EAM (force field) predicts that Fe₃Al (Immm) has a longitudinal speed of sound in a polycrystal of 6.139 km/s, a transverse speed of sound in a polycrystal of 3.363 km/s and an elastic Debye temperature of 480.5 K.
MACE-MPA-0 (machine-learned potential) predicts that MgScPtAu (F-43m) has a longitudinal speed of sound in a polycrystal of 3.501 km/s, a transverse speed of sound in a polycrystal of 1.565 km/s and an elastic Debye temperature of 201.1 K.
DFT-PBEsol predicts that BeCd₃Te₃Se (R3m) has a longitudinal speed of sound in a polycrystal of 3.547 km/s, a transverse speed of sound in a polycrystal of 1.781 km/s and an elastic Debye temperature of 193.0 K.
MACE-MPA-0 (machine-learned potential) gives HfTiFeIr (F4̄3m) a longitudinal speed of sound in a polycrystal of 4.529 km/s, a transverse speed of sound in a polycrystal of 2.271 km/s and an elastic Debye temperature of 304.1 K.
PET-OMat-S (machine-learned potential) gives ordered Sn₀.₄₅Ge₀.₁₅Si₀.₄ (C2) a longitudinal speed of sound in a polycrystal of 4.600 km/s, a transverse speed of sound in a polycrystal of 2.707 km/s and an elastic Debye temperature of 295.5 K.
DFT-PBEsol predicts that FeNi₄Al (C2/m) has a longitudinal speed of sound in a polycrystal of 6.248 km/s, a transverse speed of sound in a polycrystal of 3.269 km/s and an elastic Debye temperature of 491.0 K.
SevenNet-l3i5+D3(BJ) (machine-learned potential) predicts that In₆Ga₄As₅P₃Sb₂ (Cm) has a longitudinal speed of sound in a polycrystal of 4.039 km/s, a transverse speed of sound in a polycrystal of 2.071 km/s and an elastic Debye temperature of 231.8 K.
DFT-PBEsol gives ordered Zn₀.₅Cd₀.₅O₂ (P2₁/c) a longitudinal speed of sound in a polycrystal of 5.780 km/s, a transverse speed of sound in a polycrystal of 2.846 km/s and an elastic Debye temperature of 427.9 K.
DFT-PBEsol gives TaNb5W4Mo4 (Amm2) a longitudinal speed of sound in a polycrystal of 5.453 km/s, a transverse speed of sound in a polycrystal of 2.794 km/s and an elastic Debye temperature of 367.7 K.
PET-OMAD-S (machine-learned potential) gives Ga₃Al₃Sb₂PAs₃ (Cm) a longitudinal speed of sound in a polycrystal of 4.887 km/s, a transverse speed of sound in a polycrystal of 2.777 km/s and an elastic Debye temperature of 318.2 K.
MACE-MPA-0 (machine-learned potential) predicts that MgYPdAg (F4̄3m) has a longitudinal speed of sound in a polycrystal of 3.494 km/s, a transverse speed of sound in a polycrystal of 1.220 km/s and an elastic Debye temperature of 151.0 K.
MEAM (force field) predicts that CrCo₃ (Pm3̄m) has a longitudinal speed of sound in a polycrystal of 5.970 km/s, a transverse speed of sound in a polycrystal of 2.981 km/s and an elastic Debye temperature of 446.7 K.
DFT-HSE06 predicts that Sc₄AsP₂Se (P4/mmm) has a longitudinal speed of sound in a polycrystal of 6.738 km/s, a transverse speed of sound in a polycrystal of 4.040 km/s and an elastic Debye temperature of 495.4 K.
DFT-r2SCAN predicts that Al5As2P2Sb (Imm2) has a longitudinal speed of sound in a polycrystal of 6.347 km/s, a transverse speed of sound in a polycrystal of 3.638 km/s and an elastic Debye temperature of 422.9 K.
DFT-HSE06 predicts that Zr₄CN₂O (Cmmm) has a longitudinal speed of sound in a polycrystal of 7.810 km/s, a transverse speed of sound in a polycrystal of 4.536 km/s and an elastic Debye temperature of 651.2 K.
DFT-PBEsol predicts that Sc3AlSe4Te2 (C2) has a longitudinal speed of sound in a polycrystal of 4.128 km/s, a transverse speed of sound in a polycrystal of 2.381 km/s and an elastic Debye temperature of 267.8 K.